When attack by OH⁻(aq) on the SiON model cluster Si(OSiH3)3-NHSiH3 with rupture of the Si–N bond (extra explicit waters: 3, etchant: 1 M, mechanism: associative) is calculated with PBE0-D3(BJ)/SMD//B3LYP-D4 (remark: this method missed its lab check; the change with temperature is unreliable; ωB97M-V's Si-N barriers are far below those from measured etch rates), the log₁₀(k_TST/s⁻¹) per bond (80 °C, [etchant] = 1 M) is 3.8.

When gaseous SnH2(NMe2)⁻ (singlet, anion of: (dimethylamido)dihydridotin) is calculated with ωB97X-D3(BJ), the distance from the Sn centre to the nearest ligand H atom is 1.794 Å, the longest centre–ligand distance r_max(Sn–H) is 1.815 Å, the Sn–N distance is 2.138 Å, the θ(H–Sn–H) is 92 °, the minimum H-Sn-N angle is 93 ° and the largest ∠H–Sn–N is 94 °.

We ran ωB97M-V/SMD//B3LYP-D4 on the acidic hydrolysis of the SiC or SiCO cluster model Si(OH)3-CH2CH2SiH3 at its Si–C bond by H3O⁺ in the aqueous phase (dissociative reaction path, 1 M etchant, 3 added explicit waters) (remark: this method missed its lab check; probably too high, as the hydronium must stay beside the bond) and found that its Eel(reactant complex) − Eel(separated reactants) is -40.9 kJ mol⁻¹, its electronic energy of the first transition state relative to the separated reactants (Si-C breaks and 2 H transfers) is 140.9 kJ/mol, its electronic energy of the intermediate relative to the separated reactants (with the bond broken and nothing in its place) is 43.6 kJ/mol and its electronic energy change from the isolated reactants to the product complex is -122.9 kJ mol⁻¹.

When the SiCl2I* → SiClI* + Cl* step on the Ni-terminated δ-Ni2Si(100) slab (axes b < a < c) is calculated with RPBE//rev-vdW-DF2 (remark: not checked against measurements; a bond is so stretched that an adsorbate may be little more than its pieces; an adsorbate has partly split), the reaction energy for separately adsorbed reactants and products is -0.26 eV.

When the gas-phase ion-pair formation e⁻ + SiMe2F → SiMe2⁺ + F⁻ + e⁻ is calculated with CCSD(T)//ωB97X-D3(BJ) (remark: not checked against measurements), the 0 K thermochemical limit for the reaction is 9.99 eV.

When tetrakis(dimethylamido)zirconium adsorbed on a full inhibitor layer of acetic acid (bound by AcOH + OH* → C2H3O2* + H2O; 4.5 per nm²), less one molecule per cell, on hydroxylated monoclinic ZrO2(-111) facet bearing 4.5 bridging OH groups per square nanometer (lateral cell area: 1.33 nm²) is calculated with optB88-vdW//r2SCAN+rVV10 (remark: not checked against measurements), the energy of molecular adsorption, with negative values meaning bound is -1.29 eV.

When a free-standing (11-20) film of 8 cation layers cut from hexagonal (P-3m1) La2O3 (clean slab, indexed to a 3.9 × 3.9 × 6.1 Å bulk cell) is calculated with r2SCAN on r2SCAN+rVV10 geometries (remark: not checked against measurements), the γ_surf (mean of both faces) is 1.13 J m⁻², the energy relative to the bulk hexagonal (P-3m1) phase is 363.3 meV per cation and the vacuum-level difference ΔE_vac between the two sides (absolute value) is 0.01 eV.

When an O atom (bonded to 4 Zn; 2.65 Å from the defect) at an O vacancy holding one H (charge -1; as H on metal; the missing O was bonded to 1 In and 3 Zn; nearest metals Zn at 1.5 Å, Zn at 1.7 Å, Zn at 1.8 Å, Zn at 2.6 Å and Zn at 2.9 Å) in amorphous indium zinc oxide with an atomic In:Zn ratio of 1:3 is calculated with LAK on r2SCAN geometries (remark: such values missed their lab check; a learned potential made the glass; metals trap two of the electrons, and in HSE06 such forms are almost never as stable as charge +1), the ¹⁷O quadrupolar coupling constant C_Q is 3.85 MHz.